{"formula": "amorphous In-Ga-Zn oxide (In:Ga:Zn = 1:3:6)", "case": "Zn atom (with a share of the trapped electrons; neighbours O at 1.94, 2.00 and 2.03 Å; nearest metal Zn at 2.45 Å; 1.77 Å from the defect) at an O vacancy (charge 0; the missing O was bonded to 4 Zn; nearest metals Zn at 1.6 Å, Zn at 1.8 Å, Zn at 1.8 Å, Zn at 2.9 Å and Zn at 3.1 Å)", "xc": "LAK on r2SCAN geometries", "remark": "such values missed their lab check; a learned potential made the glass", "quadrupole coupling C_Q of ⁶⁷Zn [MHz]": 19.4, "field-gradient asymmetry η": 0.17}
{"formula": "trigonal Ni2Al3", "sg": "P-3m1", "case": "S hopping between interstitial positions, resting configuration: S substituting for Ni, displaced Ni atom pushed off its site, maximum-diffusivity direction within the (001) plane, P_H2S = P_H2 = 1 bar, dilute solution assumed, no compound formed", "xc": "r2SCAN+rVV10 + harmonic transition-state theory on rescaled r2SCAN geometries and vibrations", "remark": "not checked against measurements; the lowest interstitial has a host atom off its site, which may take a high barrier to reach; in the undisturbed crystal it would dissolve less, bind to vacancies more strongly and perhaps move faster; one saddle of the network is mostly a move of host atoms, with an assumed prefactor; reaching this path from the most stable site may cost more", "log10 of the permeability in atoms/(m s) (100 °C)": -7.9, "log10 of the permeability in atoms/(m s) (400 °C)": 4.5, "log10 of the permeability in atoms/(m s) (800 °C)": 10.4}
{"formula": "non-crystalline Ga-Zn oxide of metal composition Ga:Zn = 1:5", "case": "Zn atom (bonded to 4 O at 1.95 to 2.16 Å), defect-free, melt-quenched sample 5", "xc": "LAK on r2SCAN geometries", "remark": "such values missed their lab check; a learned potential made the glass", "quadrupole coupling C_Q of ⁶⁷Zn [MHz]": 27.8}
{"formula": "the reaction iPr-dad* → CH3CH(CH3)NCHCH* + CH3CH(CH3)N* on Al-terminated NiAl(100)", "case": "iPr-dad: 1,4-diisopropyl-1,4-diazabutadiene", "xc": "harmonic transition-state theory on optB88-vdW//rev-vdW-DF2", "remark": "the same calculation in rev-vdW-DF2 missed its lab check on barriers", "log10 of the forward rate constant in s⁻¹ (200 °C)": 7.5, "log10 of the forward rate constant in s⁻¹ (300 °C)": 8.6, "log10 of the forward rate constant in s⁻¹ (400 °C)": 9.3, "log10 of the backward rate constant in s⁻¹ (300 °C, per site at unit coverages)": -0.1, "log10 of the reaction probability per collision from the gas (300 °C)": 0.0}
{"formula": "H interstitial in amorphous In-Sn-O (In:Sn = 9:1)", "case": "153-atom model no. 2", "xc": "HSE06 (relaxed in HSE06) + transition-state theory with r2SCAN prefactors", "remark": "a learned potential made the glass; the activation energy is too high, to judge by measurements on In-Ga-Zn oxides", "activation energy of the defect's diffusivity (charge +1, 100 to 400 °C) [eV]": 1.06, "log10 of the diffusivity's Arrhenius prefactor in cm²/s (charge +1, 100 to 400 °C)": -1.6}
{"formula": "Cl-doped amorphous Ga-Zn-O (one Cl_O, Ga:Zn = 1:1)", "case": "on a threefold-coordinated O site with Ga (1.83, 1.84 Å) and Zn (1.98 Å) neighbors in the pristine host", "xc": "HISS", "remark": "a learned potential made the glass; not checked against measurements; one site in one model; includes a lasting rearrangement of the glass", "Fermi level, counted upwards from the conduction band minimum, at which the ion takes two electrons and parts into a neutral O vacancy and a distant ion (charge +1) [eV]": -0.35}
{"formula": "In2O3 glass", "case": "reaction In-O + H2S → In-SH + H-O of one molecule with one In-O bond, averaged over 3 representative bonds", "xc": "r2SCAN+rVV10", "remark": "this method missed its lab check on reaction energies; a learned potential made the glass; the search is unsure in glasses with a metal; many such bonds gave no path; at some sites the attacked bond doesn't fully break; at some sites it includes a lasting rearrangement of the glass", "reaction energy (from the free gas and the empty glass, negative if favourable) [eV]": 2.24}
{"formula": "Si2H6* → SiH3SiH2* + H* on the Si-terminated tetragonal WSi2(112) surface with 4.0 N(CH3)2/nm² preadsorbed", "case": "A = 1.24 nm²", "xc": "harmonic transition-state theory on optB88-vdW//rev-vdW-DF2", "remark": "the same calculation in rev-vdW-DF2 missed its lab check on clean surfaces' barriers", "log10 of the forward rate constant in s⁻¹ (200 °C)": 4.1, "log10 of the forward rate constant in s⁻¹ (300 °C)": 5.4, "log10 of the forward rate constant in s⁻¹ (400 °C)": 6.3, "log10 of the backward rate constant in s⁻¹ (300 °C, per site at unit coverages)": 1.0, "log10 of the reaction probability per collision from the gas (300 °C, if the layer doesn't block it)": -6.2}
{"formula": "adsorbed gold cluster of 2 atoms on single-layer MoTe2", "case": "lowest-energy isomer identified, without surface reaction", "xc": "r2SCAN+rVV10", "remark": "this method missed its lab check", "binding energy per atom against isolated adatoms (positive if bound) [eV]": 0.66, "energy to detach one atom as an isolated adatom [eV]": 1.31, "energy per atom relative to the bulk metal [eV]": 1.77, "binding energy per atom against free atoms (positive if bound) [eV]": 2.05}
{"formula": "Al(111)/Al0.67Sc0.33N(0001)/W(110) capacitor, listed top to bottom, with wurtzite Al0.67Sc0.33N, short-circuited", "case": "8 cation planes thick, ordered alloy with zigzag chains of the rarer cation, bcc W and fcc Al strained to fit the film, abrupt single-domain model, polarized toward the top interface, planes counted from the interface that the polarization points away from", "xc": "r2SCAN+rVV10", "remark": "not checked against measurements", "density of states at the Fermi level in cation plane 1 [per eV per cation]": 0.050, "density of states at the Fermi level in cation plane 2 [per eV per cation]": 0.0052, "density of states at the Fermi level in cation plane 3 [per eV per cation]": 0.00071, "density of states at the Fermi level in cation plane 4 [per eV per cation]": 0.00010, "density of states at the Fermi level in cation plane 5 [per eV per cation]": 0.00016, "density of states at the Fermi level in cation plane 6 [per eV per cation]": 0.00069}
{"formula": "Ge(111) slab with every first-layer Ge singly terminated by H", "case": "C atom (in C6H18HfN3; bonded to 3 H and N; one of 6 alike) of the adsorbed product of the step Ge-H* + Hf(NMe2)4 → Ge-Hf(NMe2)3* + HNMe2, at a coverage of 0.80/nm²", "xc": "PBEsol ΔSCF on r2SCAN+rVV10 geometries", "remark": "not checked against measurements; the product may have lower forms", "core-level C 1s binding-energy shift (relative to C bonded to 3 H and N in gaseous Hf(NMe2)4, a mean over 8 such atoms) [eV]": -0.15}
{"formula": "elementary step CHCCH* → CHCC* + H* at the Al/Ru-terminated (110) surface of RuAl", "xc": "harmonic transition-state theory on rev-vdW-DF2", "remark": "this method missed its lab check on barriers", "log10 of the forward rate constant in s⁻¹ (200 °C)": 8.1, "log10 of the forward rate constant in s⁻¹ (300 °C)": 9.0, "log10 of the forward rate constant in s⁻¹ (400 °C)": 9.7, "log10 of the backward rate constant in s⁻¹ (300 °C, per site at unit coverages)": 5.7}
{"formula": "bare W(110)", "case": "band of the symmetric W-O stretch of O bonded to Mo and two W (mixed with the Mo-O stretch of O bonded to Mo and two W; one mode per cell) at the reacting site after the step MoO2Cl2 → MoO2Cl* + Cl*, 1.1 nm² cell", "xc": "r2SCAN+rVV10", "remark": "the product may have lower forms", "mean length of the stretching bonds [Å]": 2.073, "Cartesian force constant between the bond's two atoms (along the bond) [eV/Å²]": 7.1, "share of the named motion in the band [%]": 69}
{"formula": "amorphous mixed oxide of indium, gallium and zinc in the atomic proportions 3:2:1", "case": "O atom (bonded to 3 Ga; 3.34 Å from the defect) at an O vacancy holding two H (charge +2; as one H on metal and a hydroxyl; the missing O was bonded to 2 In and 1 Ga; nearest metals In at 2.0 Å, In at 2.1 Å, Ga at 2.8 Å, Ga at 3.0 Å and Ga at 3.4 Å)", "xc": "LAK on r2SCAN geometries", "remark": "such values missed their lab check; a learned potential made the glass", "quadrupole coupling C_Q of ¹⁷O [MHz]": 4.85}
{"formula": "the reaction Al(CH3)3* → Al(CH3)2* + CH3* on Al/Sc-terminated Al3Sc(111) precovered with 5.2 I per nm²", "case": "1.16 nm² cell", "xc": "harmonic transition-state theory on rev-vdW-DF2", "remark": "this method missed its lab check on clean surfaces' barriers; the layer rearranges into a higher form than its reference, and a lower one may exist", "log10 of the forward rate constant in s⁻¹ (200 °C)": 5.5, "log10 of the forward rate constant in s⁻¹ (300 °C)": 6.4, "log10 of the forward rate constant in s⁻¹ (400 °C)": 7.1, "log10 of the backward rate constant in s⁻¹ (300 °C, per site at unit coverages)": 6.2, "log10 of the reaction probability per collision from the gas (300 °C, if the layer doesn't block it)": -6.4}
{"formula": "dried amorphous SiO2, with strained, exposed Si and 1.4 free OH per nm²", "case": "surface O atom (bonded to 2 Si, and to Ta of the adsorbate; 0.3 Å below the adsorbate-free surface's top heavy atom) beside intact adsorbed Ta(NMe2)5, coverage 0.69 per nm²", "xc": "HSE06 ΔSCF on r2SCAN+rVV10 geometries", "remark": "its lab check passed, but had no case like this; one small patch, and a learned potential made the glass; the surface is metastable, as it has a lower form; at best metastable, as a reacted form is lower", "core-level O 1s binding energy (from the vacuum level of the adsorbate-free surface, calibrated to one measured line) [eV]": 537.44, "core-level O 1s binding-energy shift (relative to the substrate's own line) [eV]": -0.72}
{"formula": "Al on Ga's site near the interface of pseudomorphic Al0.25Ga0.75N on GaN(0001)", "case": "3.6 Å into the GaN from interface 1, the Ga face, (0001), of GaN against Al0.25Ga0.75N, at a site bonded to 4 N", "xc": "r2SCAN meta-GGA", "remark": "one site in one model; shallow levels aren't counted", "stable charge across the gap of GaN [e]": 0.00}
{"formula": "zinc-blende GaAs", "sg": "F-43m", "case": "defect pair of C incorporated on the As sublattice and a Ga-on-As antisite, most stable geometry for each charge state", "xc": "HSE06 hybrid DFT", "remark": "the spin is unsure", "transition level above the valence band top at a hydrostatic volume change of -1.5% (+1/0) [eV]": 0.150, "transition level above the valence band top at a hydrostatic volume change of +1.5% (+1/0) [eV]": 0.188, "transition level above the valence band top at +2% biaxial strain in the (001) plane in the most favourable orientation (+1/0) [eV]": 0.027, "transition level above the valence band top at -1% strain under uniaxial stress along [110] in the most favourable orientation (+1/0) [eV]": 0.090, "transition level above the valence band top at +1% strain under uniaxial stress along [110] in the most favourable orientation (+1/0) [eV]": 0.158}
{"formula": "atomic H on O-precovered Ir(211) (5.5 O/nm²)", "case": "A = 1.09 nm²", "xc": "optB88-vdW//rev-vdW-DF2", "remark": "the same calculation in rev-vdW-DF2 missed its lab check on clean surfaces", "formation energy (against H2(g)) [eV]": -0.39, "change in adsorption energy from the clean surface (positive if weaker) [eV]": 0.33}
{"formula": "In vacancy near the interface of pseudomorphic In0.5Ga0.5As on InP(001)", "case": "2.2 Å into the In0.5Ga0.5As from interface 1, at a site bonded to 4 As, Fermi level at the VBM of In0.5Ga0.5As, against tetragonal In", "xc": "HISS", "remark": "one site in one model; a nearby site is lower; a lower state of another sort isn't counted; a hybrid's energy for a metal is a doubtful reference; not checked against measurements", "formation energy (charge -3) [eV]": 5.93}
{"formula": "InGaZnO4 (space group R3m) doped with 1.4×10²¹ cm⁻³ La on 11.1% of the Zn sites", "case": "ordered uncharged dopants in a crystal with separate gallium and zinc layers, r2SCAN-optimized lattice of the undoped material, spin-orbit effects ignored", "xc": "r2SCAN meta-GGA", "remark": "the same calculation in HSE06 missed its lab check", "calculated change in the band gap on doping (between the host-like band edges) [eV]": 0.218}
{"formula": "a shorted capacitor of polar (Pca21) ZrO2 (001) between N-ended ZrN(111) electrodes", "case": "8 cation planes thick, rock-salt ZrN strained to fit the film, single domain, polarization counted from cubic fluorite", "xc": "LDA on r2SCAN+rVV10 geometries", "remark": "the same calculation in HSE06 missed its lab check; the electrode is strained by up to 6.2%; an electrode reconstructed; an interface reacted", "electron barrier (interface that the polarization points away from) [eV]": 1.84, "electron barrier (interface that the polarization points toward) [eV]": 1.25, "hole barrier (interface that the polarization points away from) [eV]": 2.03, "hole barrier (interface that the polarization points toward) [eV]": 2.61}
{"formula": "amorphous In-Ga oxide (In:Ga = 1:5)", "case": "O atom (bonded to 1 In and 2 Ga; 2.93 Å from the defect) at interstitial H (charge -1; as H on metal; nearest metals In at 1.7 Å, Ga at 2.3 Å, Ga at 2.7 Å, Ga at 2.9 Å and Ga at 3.0 Å)", "xc": "LAK on r2SCAN geometries", "remark": "such values missed their lab check; a learned potential made the glass; usually not the lowest form at this charge; includes a lasting rearrangement of the glass", "quadrupole coupling C_Q of ¹⁷O [MHz]": 3.57}
{"formula": "clean Co(0001)", "case": "ordered monolayer of the phosphonic acid C7H9O3P (R-PO(OH)2 → RPO3H* + ½ H2, R = benzyl), 3.81 × 10¹⁴ molecules/cm², 2 per cell", "xc": "optB88-vdW on rev-vdW-DF2 geometries", "remark": "not checked against measurements; uncertain by about 0.2 μB", "change in the ferromagnetic slab's spin moment on coating [μB per molecule]": -0.1}